{"compound": "Ir2W", "space_group": "C2/m", "method": "r2SCAN meta-GGA", "formation energy [eV per atom]": -0.2}
{"compound": "Al2PtZr6", "space_group": "P-62m", "method": "r2SCAN meta-GGA", "formation energy [eV per atom]": -0.6}
{"compound": "MoNbW6Ta2", "space_group": "Amm2", "method": "r2SCAN+rVV10", "formation energy [eV per atom]": -0.1}
{"compound": "Pt2PdTi3Si3", "space_group": "P3m1", "method": "rMS-RPBEl", "remark": "doubtful: it includes the strain energy of another functional's geometry", "formation energy [eV per atom]": -0.4}
{"compound": "C2H7N3Se2", "space_group": "P-1", "method": "rVV10", "formation energy [eV per atom]": 0.0}
{"compound": "Cd5MgS6", "space_group": "C222", "method": "DFT (PBEsol)", "formation energy [eV per atom]": -0.8}
{"compound": "Ga2Mn2Si", "space_group": "P-3m1", "method": "DFT (PBEsol)", "formation energy [eV per atom]": -0.2}
{"compound": "TaFe2P2", "space_group": "P-3m1", "method": "optPBE-vdW", "formation energy [eV per atom]": -0.6}
{"compound": "Al6CoRh5", "space_group": "Cmmm", "method": "HSE06 hybrid DFT", "formation energy [eV per atom]": -1.2}
{"compound": "chalcopyrite copper gallium disulfide", "method": "SCAN", "formation energy [eV per atom]": -0.7}
{"compound": "CdBeSe2", "space_group": "I-42d", "method": "SOGGA", "formation energy [eV per atom]": -0.6}
{"compound": "KHgTe", "space_group": "C2/m", "method": "DFT (PBEsol)", "formation energy [eV per atom]": -0.6}